DFT results

When Cr2ScRbO8 (#12) is calculated with r2SCAN, the hydrostatic pressure coefficient of the energy gap is 49.1 meV/GPa, the calculated dE_g/d ln V is -0.96 eV, the calculated direct band gap deformation potential ∂Eg,dir/∂ln V is -1.16 eV and the bulk modulus (K) is 19.6 GPa.
We ran r2SCAN on La4K5Si4O16F (#82) and found that its hydrostatic pressure coefficient of the energy gap is 66.4 meV/GPa, its calculated dE_g/d ln V is -6.12 eV, its calculated direct band gap deformation potential ∂Eg,dir/∂ln V is -6.04 eV and its bulk modulus (K) is 92.2 GPa.